Crystal  Space group  System  Functional  Remark  net spin moment [μ_B/atom]
VSTe  I212121  keeping the SnSTe lattice  r²SCAN  -  0.3
MnIrO4  P2/m  biaxial ε∥ = -1%, (100) plane  HSE  doubtful  0.3
Mn3Sn  P63/mmc  [0001], [1-100] shear strain component = +1.2%  HSE  -  2.6
Mo4CrMn3  P4/mmm  -  BEEF-vdW  doubtful  0.5
CoPd5  R32  under 3 GPa pressure  LDA  -  0.6
CoPt7  Fm-3m  alternating spin-up and spin-down (111) planes  TM  doubtful  0.0
Fe6Mn3PdNi2  P4/mmm  keeping the Fe6Pt3PdNi2 lattice  HSE  -  2.6
EuCoZn3  Pm-3m  -  rev-vdW-DF2+U+SOC  -  1.4